{"formula": "Sb2Te3", "case": "Sb primary knock-on atom (PKA), tetradymite structure, bonded to 6 Te, 140-atom cell at 0 K, at r2SCAN+rVV10's lattice, kicked along [-1 0.13 0.87 0.07], 18° from pointing at a bonded neighbour, on a line that passes 0.9 Å from the Te atom 2.8 Å ahead, one trajectory after a recoil of 32.6 eV", "xc": "PBEsol on r2SCAN geometries", "remark": "not checked against measurements", "total formation energy of the relaxed residual defects [eV]": 2.86}
{"formula": "HfO2", "case": "O primary knock-on atom (PKA), monoclinic baddeleyite structure, axes a < b < c, β = 99°, bonded to 4 Hf, 192-atom cell at 0 K, kicked along [-0.2 -0.29 -1], 33° from pointing at a bonded neighbour, on a line that passes 0.9 Å from the O atom 2.5 Å ahead, one trajectory after a recoil of 42.8 eV", "xc": "PBEsol on r2SCAN geometries", "remark": "not checked against measurements", "total formation energy of the relaxed residual defects [eV]": 5.52}
{"formula": "Si2N2O", "case": "Si primary knock-on atom (PKA), sinoite structure, axes c < b < a, bonded to 3 N and 1 O, 200-atom cell at 0 K, kicked along [-0.32 1 -0.84], 36° from pointing at a bonded neighbour, on a line that passes 1.0 Å from the O atom 3.6 Å ahead, one trajectory after a recoil of 61.6 eV", "xc": "HSE06 on r2SCAN geometries", "remark": "not checked against measurements", "total formation energy of the relaxed residual defects [eV]": 6.48}
{"formula": "InGaZnO4", "case": "O primary knock-on atom (PKA), layered, Ga/Zn-ordered structure, axes b < a < c, bonded to 2 Ga and 2 Zn, 182-atom cell at 0 K, kicked about 3° off the line of one of its bonds, away from that neighbour, 62° from pointing at a bonded neighbour, 102° from the c axis, on a line that passes 1.0 Å from the O atom 4.2 Å ahead, one trajectory after a recoil of 15.7 eV", "xc": "HSE06 on r2SCAN geometries", "remark": "not checked against measurements", "total formation energy of the relaxed residual defects [eV]": 6.14}